Calculated properties

| Crystal | Symmetry | System | Functional | Remark | Result | lab value |
|---|---|---|---|---|---|---|
| SrAuP | Pmmm | neutral Sr vacancy (next to 4 Au and 8 P), 24-atom cell | mTASK | - | density of states within about 0.4 eV of the Fermi level 0.229 states/eV per atom | - |
| AuCu2S4Si | I-42m | - | r²SCAN | - | formation energy -0.43 eV per atom | - |
| Co4Cu(10-11) | R-3m | thickness t = 4.2 Å | r²SCAN | - | magnetic moment 1.52 μB per atom | - |
| O4TaTi | - | slab model of the (010) surface, ~11 Å thick, indexed on the ordered crystal's axes, outermost O replaced by Se | HSE | - | ionization energy 5.85 eV | - |
| AgCoNiSb4 | C2/m | - | GGA-PBEsol | - | mean distance from Co to its 8 nearest neighbours 2.663 Å; mean distance from Ni to its 8 nearest neighbours 2.683 Å | - |
| CoMnO3 | R-3 | - | r²SCAN | - | lattice constant a 4.903 Å; lattice constant c 13.64 Å | a = 4.933, c = 13.71 Å (ilmenite, 298 K) |
| BeHgTe5Zn3(100) | Imm2 | thickness t = 4.3 Å | GGA-PBEsol | - | calculated smallest direct gap 1.682 eV | - |
| CoRuSi2Ta2(11-20) | R-3m | thickness t = 3.9 Å | r2SCAN+rVV10 | - | calculated band gap 0.00 eV | - |
| Ni2PdSi2 | P4/mbm | - | r²SCAN | - | volume 11.9 Å³ per atom | - |
| CuZnF5 | C2/c | neutral Zn vacancy, 28-atom cell, from the pure elements | SevenNet-l3i5+D3(BJ) (machine-learned potential) | not the ground state | formation energy 6.94 eV | - |
| Cd3SSe2 | Cc | - | r²SCAN | - | formation energy -0.76 eV per atom | - |
| Ni2Si(111) | Fm-3m | thickness t = 9.1 Å | vdW-DF3-opt1 | - | work function 4.86 eV | Ni2Si (Pnma): work function 4.9 eV |
| As2LaPd2Sr | Imm2 | - | optPBE-vdW | - | formation energy -1.13 eV per atom | - |
| MgZnO2 | Pmc21 | neutral Mg interstitial, 32-atom cell, from the pure elements | DFT-LDA | doubtful: it includes the strain energy of another functional's geometry | formation energy 1.19 eV | - |
| Mn2O7Sc2 | Fd-3m | cadmium on the scandium site, site fraction 1/8 | r²SCAN | - | substitution energy 7.97 eV | - |
| AgCo2NiF8 | Cmmm | - | HSEsol | not the ground state | largest spin moment on one atom 2.850 μB | - |